Formula	Case	Functional	Remark	Result
the reaction Ru(chd)(CO)3* → Ru(CO)3* + chd* on Al-terminated RuAl(100) precovered with 1.2 chd per nm²	1.61 nm² cell, chd: 1,3-cyclohexadiene	rev-vdW-DF2	this method missed its lab check on clean surfaces' barriers; a lower path may have been missed; any barrier to entering the layer is left out; DFT didn't follow the whole path	transition-state energy referenced to the vapour-phase reactant -0.73 eV
reconstructed β-Si<sub>3</sub>N<sub>4</sub>(0001) without any termination	recoil ejection of Si from the surface, kick along the outward normal to the Si atom, which has 3 Si-N bonds to the surface and lies 0.66 Å below the highest atom, 1.50 nm² cell at 0 K, one trajectory after a recoil of 17.81 eV, the departing fragment being the kicked atoms with any ligands that hung on them, less any that have broken away	r2SCAN molecular dynamics	-	upward displacement of the departing fragment at t = 44.06 fs 3.52 Å; upward displacement of the departing fragment at t = 58.09 fs 4.02 Å; upward displacement of the departing fragment at t = 76.22 fs 4.58 Å; upward displacement of the departing fragment at t = 87.84 fs 5.04 Å
otherwise H-covered Si(001)-2×1	band of the rock of GeH2 bonded to two Ge (mixed with the rock of GeH3 bonded to Ge; one mode per cell) at the reacting site after the step Ge2H6(g) → Ge2H5* + H* (at the two atoms of one dimer (bare Ge and bare Ge)), 2.4 nm² cell	rev-vdW-DF2	the product may have lower forms	harmonic normal-mode frequency 304 cm-1
reaction [Au(C<sub>3</sub>H<sub>4</sub>N<sub>2</sub>)(OH)] + C<sub>3</sub>H<sub>3</sub>N<sub>2</sub>⁻ ⇌ [Au(C<sub>3</sub>H<sub>3</sub>N<sub>2</sub>)<sub>2</sub>]⁻ + H<sub>2</sub>O in aqueous solution	ligand, in any protonation state: pyrazole	PBE0-D3(BJ)/SMD//B3LYP-D4 with no outer waters	the same calculation in ωB97M-V/SMD missed its lab check; the method's mean absolute error on like measurements is 10.0 log units	log K for binding at 25 °C 13.5